DFT results

r²SCAN+D3(BJ) predicts that Cu2ZnCdGa2S6 in P1 has a hole effective mass mh* harmonically averaged over directions of 0.493 m_0.